Simulation summary

[r2SCAN+rVV10] bare Ru(0001) surface, reaction [C2H5O]* + HfCp(NMe2)3 → NMe2* + [C2H5O]Hf(C5H5)(NMe2)2 (HfCp(NMe2)3 = (cyclopentadienyl)tris(dimethylamido)hafnium) at a full inhibitor layer of ethanol (bound by EtOH → C2H5O* + ½ H2; 5.7 per nm²), surface cell area 1.57 nm² (remark: not checked against measurements): reaction energy from the separated reactants to the adsorbed products = -0.41 eV, overall reaction energy, separated reactants to separated products = 0.00 eV
[r2SCAN+rVV10//rev-vdW-DF2] the reaction MoCl5* + BH2* → MoCl4* + BH2Cl* on Mo(110) (remark: this method puts whole depositions too far uphill): reaction energy E_rxn, non-interacting separate adsorbates = -0.28 eV
[optB88-vdW//r2SCAN+rVV10] bare Co(0001) surface, reaction Ru(EtCp)2 → Ru(EtCp)* + EtCp* (Ru(EtCp)2 = bis(ethylcyclopentadienyl)ruthenium) at a full inhibitor layer of bis(dimethylamino)dimethylsilane (bound by SiMe2(NMe2)2 → SiC6H17N2* + ½ H2; 0.7 per nm²), surface cell area 1.47 nm² (remark: not checked against measurements; the inhibitors move aside, over an unknown barrier): reaction energy from the separated reactants to the adsorbed products = -2.15 eV
[r2SCAN+rVV10//rev-vdW-DF2] reaction CH2CH(O)CHC* + O* → CHCH(O)CHC* + OH* on the Ir(111) surface (remark: not checked against measurements): reaction energy E_rxn, non-interacting separate adsorbates = 0.63 eV
[rev-vdW-DF2//r2SCAN+rVV10] Si(100)-(2×1) surface with every surface dimer terminated by one Br per atom, etch step (*Si)SiBr3 → *SiBr + SiBr2(g) (SiBr2 leaving; once the site has reacted with 2 HBr), 1.18 nm² supercell (remark: not checked against measurements; includes the strain of a crowded layer): ΔE to the adsorbed final state, prior to desorption = -0.16 eV
[optB88-vdW//rev-vdW-DF2] SiFCH3* → CH3* + SiF* on Si-terminated TaSi2(10-12) (remark: not checked against measurements): reaction energy E_rxn, non-interacting separate adsorbates = -0.17 eV
[optB88-vdW//rev-vdW-DF2] reaction SiN(CH3)2* → N(CH3)2* + Si* on Ru/Si-terminated CsCl-type RuSi(110) (remark: not checked against measurements): reaction energy E_rxn, non-interacting separate adsorbates = 1.01 eV
[optB88-vdW//rev-vdW-DF2] reaction Ru(acac)2(CO)* → Ru(acac)2* + CO* on Al-terminated RuAl(100), acac: acetylacetonate (remark: this method puts whole depositions too far uphill): reaction energy E_rxn, non-interacting separate adsorbates = 0.85 eV